When an O-site vacancy near the SiO₂ (nitrided)/SiC (4H, polar faces) interface (0.6 Å into the amorphous SiO2 from interface 2, the C face, (000-1), of 4H-SiC against nitrided SiO2, total charge 0, reaction: Si-C + H2O → Si-OH + H-C) is calculated with RPBE + transition-state theory with a kT/h prefactor (remark: one path at one site in one model; an end point may not be fully relaxed; may include a change elsewhere in the stack; not checked against measurements), the log10 of the zero-point-corrected reverse rate per second (at 125 °C) is -10.4 and the log10 of the zero-point-corrected reverse rate per second (at 400 °C) is -0.7. We ran r²SCAN+rVV10 + transition-state theory with a kT/h prefactor on an O DB with two Al back bonds near the amorphous Al₂O₃/monolayer MoS₂ interface (1.6 Å into the amorphous Al2O3 from interface 1, total charge 0, reaction: O-H + H′2 → O-H′ + HH′) (remark: one path at one site in one model; an end point may not be fully relaxed; more than one step, with one saddle converged; not checked against measurements) and found that its log10 of the zero-point-corrected reverse rate per second (at 125 °C) is -4.7 and its log10 of the zero-point-corrected reverse rate per second (at 400 °C) is 2.7.